DFT results

Crystal	Space group	System	Functional	Remark	Result	measured
Al3 Ir1 Ru2 Sc3	P-62m	-	PBEsol	-	formation enthalpy -0.7 eV/atom	-
(101)-oriented Ga4 Mn2 Y1 surface	I4/mmm	8.0 Å film	HSE06	-	work function φ 4.4 eV	-
Si3 Ti2	P63/mmc	V_{Si}^0 defect (7-fold site), 40-atom cell, Si-rich	MACE-MPA-0 (machine-learned potential)	-	formation enthalpy 1.7 eV	-
Bi1 Mn1 Sb1 Sc3 Zr3	P-6	-	MACE-MPA-0 (machine-learned potential)	-	speed of sound (shear waves, polycrystal) 2.385 km s⁻¹; Debye characteristic temperature from elastic data 279.4 K	-
HfPd14Ag	P4/mmm	-	r²SCAN	-	density of states within about 0.4 eV of the Fermi energy 1.048 states/eV per atom	-
YAgSSe	R-3m	P substituting for S, 1 in 8	HSE06	doubtful	theoretical largest gap near E_F 0.791 eV	-
(110)-oriented Co1 Cr8 surface	I4/mmm	11.9 Å film	PBEsol	doubtful	magnetization M 0.3 μ_B/atom	-
Au2 In1 Zn2	I4/mmm	Au_{Zn}^0 defect, 25-atom cell, from the pure elements	r²SCAN	-	formation enthalpy 0.2 eV	-
Cr1 Fr1 N2	Fd-3m	-	OFR2	-	density of states within about 0.4 eV of the Fermi energy 0.417 states/eV per atom	-
Sr2RhPtN	P4/mmm	As substituting for N, 1 in 6	PBEsol	-	energy of substitution 2.6 eV	-
Sb3 W2	C2/m	-	SOGGA	-	formation enthalpy 0.2 eV/atom	-
C1 N1 Nb2	P63/mmc	P_{C} defect, 1 in 8	PBEsol	-	energy of substitution 0.2 eV	-
Au2 Mg3 Zn2	Cmmm	V_{Au}^0 defect, 28-atom cell, from the pure elements	PBEsol	-	formation enthalpy 1.6 eV	-
As2 Se5	Fdd2	Sb_{Se} defect (next to 1 As and 1 Se), 1 in 20	LDA	doubtful: it includes the strain energy of another functional's geometry	energy of substitution 0.7 eV	-
Ge1 Ni3 Si2	-	(001) slab, about 8 Å thick ({101} on the underlying tetragonal axes), with Pt for the outermost Ni	r²SCAN	-	work function φ 5.0 eV	-
Al3 Ga5 Sb8	Pm	B_{Al} defect (site 2 of 2), 1 in 6	r²SCAN	-	a-axis lattice constant 7.459 Å; b-axis lattice constant 8.609 Å; c-axis lattice parameter 7.466 Å; average distance from the impurity site to the 4 nearest atoms 2.369 Å; relative change in volume per atom -2.800 %	-
MgTa3B8	P6/mmm	-	rev-vdW-DF2	-	density of states within about 0.4 eV of the Fermi energy 0.239 states/eV per atom	-
Al2 Rb2 S1 Se3	P1	-	TASK	-	threshold energy for strong absorption (10 per micrometer) 5.973 eV; R(589 nm) 8.515 %; index of refraction at 589 nm 1.824; k at 589 nm 0.000; index of refraction at 193 nm 2.634; k at 193 nm 0.344	-
KInW2O8	P-3m1	neutral H interstitial, 36-atom cell, from the pure elements	PBEsol	-	formation enthalpy 1.5 eV	-
As1 Bi1 Hf4 P2	P-6m2	Ti_{Hf} defect (3-fold site), 1 in 16	PBEsol	-	energy of substitution 0.1 eV	-
K2 Nb1 O6 Ta1	Imm2	Sr_{K} defect, 1 in 8	r²SCAN+SOC	-	theoretical largest gap near E_F 2.308 eV; theoretical energy gap between occupied and unoccupied states 0.000 eV	undoped KTa0.5Nb0.5O3 (alloy): band gap 3.6 eV
(100)-oriented Ag2 Ca4 Sr1 surface	P21/m	7.7 Å film	LDA	-	work function φ 3.2 eV	-
Ta2 Te3	P21/m	-	r²SCAN	-	density of states within about 0.4 eV of the Fermi energy 0.358 states/eV per atom	-
Ta3Mo2Rh	Cmmm	(010) surface, 13.4 Å film	vdW-DF-cx	doubtful: it includes the strain energy of another functional's geometry	surface energy σ 3.7 J m⁻²	-
(100)-oriented Ge1 Si3 Ti1 Zr1 surface	C2	6.5 Å film	LDA	-	density of states within about 0.2 eV of the Fermi energy 0.610 states/eV per atom	-
NbSn3S8	C2/m	sheet, 2 layers	rVV10	doubtful: the cells may differ in a second way, such as a distortion that only some of them made, so their differences needn't come from the stated change	work function φ 5.9 eV	-
Cu4 Fe1 S4	I-42m	Mn_{Fe} defect, 1 in 4	PBEsol	-	energy of substitution -0.4 eV	-
(100)-oriented Co1 Ni1 Zr4 surface	I422	12.7 Å film	HSE06	-	work function φ 2.8 eV	-
In1 Ni6 Sn1	P-6m2	B_{i}^0 defect, 24-atom cell, from the pure elements	r²SCAN	-	formation enthalpy -0.7 eV	-
C5 N3 Zr8	R-3m	-	PBEsol	-	density of states within about 0.4 eV of the Fermi energy 0.235 states/eV per atom	-
Co2 Sc2 Zr3	P-1	-	r²SCAN	-	density of states within about 0.4 eV of the Fermi energy 1.079 states/eV per atom	-
Co2 Hf1 P2	P-3m1	-	r²SCAN	-	density of states within about 0.2 eV of the Fermi energy 0.738 states/eV per atom	-